DFT results

- WMoO6 (No. 6): DFT (PBE) (remark: doubtful) hole mass (harmonic mean over directions) 1.770 m_e